Calculated properties

## orthorhombic MoSiB (170) surface (Cmcm)
r²SCAN results
surface energy: 1.3 J/m2

## trigonal Zn₁₇MnW₁₈N₃₆ (101̄0) surface (P3̄m1)
r²SCAN results
surface energy: 2.5 J/m2

## tetragonal Ta₈Au (100) surface (I4/mmm)
r²SCAN results
surface energy: 2.7 J/m2

## trigonal Mg₂ZrIr₃ (101̄3) surface (P3̄m1)
r²SCAN results
surface energy: 2.2 J/m2

## orthorhombic BaIn (001) surface (Cmcm)
r²SCAN results
surface energy: 0.5 J/m2

## triclinic La₁₇BiSc₆O₃₆ (1̄11) surface (P1)
r²SCAN results
surface energy: 1.1 J/m2

## tetragonal Hf₂Ge (112) surface (I4/mcm)
r²SCAN results
surface energy: 2.1 J/m2

## monoclinic Ti₄CoN₂ (101) surface (C2/m)
r2SCAN+rVV10 results
surface energy: 1.7 J/m2

## trigonal ordered ScSe₀.₇₅S₀.₂₅ (011̄1) surface (P3̄m1)
r²SCAN results
surface energy: 0.9 J/m2

## Ba2Ag5Sn3 (P4mm), (103) surface
r2SCAN+rVV10 results
surface energy: 0.8 J/m2

## MnB2O4 (P21/c), (010) surface
r2SCAN+U results
surface energy: 1.1 J/m2

## rhombohedral Cu₃TaSe₃S (101̄1) surface (R3m)
r²SCAN results
remark: may be polar
surface energy: 0.7 J/m2

## tetragonal Ag₂MgGeTe₄ (001) surface (I4̄2m)
r²SCAN results
surface energy: 0.2 J/m2

## monoclinic BeGeAsP (201̄) surface (Cc)
r2SCAN+rVV10 results
surface energy: 1.2 J/m2

## tetragonal Mn₃Si₄ (110) surface (I4/mmm)
r²SCAN results
surface energy: 1.3 J/m2

## orthorhombic Ni₃B (101) surface (Pnma), spin polarisation off
GGA-PBEsol results
surface energy: 2.6 J/m2